With DFT-r2SCAN, we obtain for CaCo2Si2 (I4/mmm) a density of 4.81 g/cm³, an energy above competing phases of -48 meV/atom, a cohesive energy of 4.72 eV/atom and a states at Fermi level of 0.32 per eV per atom.
Calculations on Na$_2$ZrBr$_6$ (#148) with r2SCAN+rVV10 yield a density of 3.81 g/cm³, an energy above competing phases of -14 meV/atom and a cohesive energy of 3.60 eV/atom.